Calculated properties

Formula & Space group & System & Functional & Mean nearest-neighbor separation [Å] & Distance between the top and bottom atomic planes of the slab [Å] & Shortest interatomic distance d$_{min}$ [Å] \\
\hline
CsSrCl$_3$ & Cmcm & (110) facet, 4.1-Å-thick slab & DFT (PBEsol) & 2.864 & 2.537 & 2.717 \\
Pd$_2$Si & P$\bar{6}$2m & (10$\bar{1}$0) facet, 22.2-Å-thick slab & DFT-LDA & 2.412 & 20.65 & 2.328 \\